We ran r²SCAN with HSE06 band edges on the Li_Sr defect in trigonal BaSr2O3 in P-3m1, #164 (growth conditions most conducive to defect formation) (remark: further charges may be stable) and found that its formation energy with Fermi level in mid gap is 0.77 eV.

When N on O's site in AlTaO4 in I41md (site 8b at 0 0.19 0.76, in the growth that favours it most) is calculated with r²SCAN with HSE06 band edges (remark: further charges may be stable), the formation energy with Fermi level in mid gap is 2.07 eV.

We ran r²SCAN with HSE06 band edges on the F_S defect in monoclinic Ag2Ga2Se3S in C2, #5 (growth conditions most conducive to defect formation) and found that its formation energy with Fermi level in mid gap is 1.13 eV.

When the O_i defect in hexagonal KMgP3O9 in P-6c2, #188 (growth conditions most conducive to defect formation) is calculated with r²SCAN with HSE06 band edges (remark: further charges may be stable), the formation energy with Fermi level in mid gap is 1.43 eV.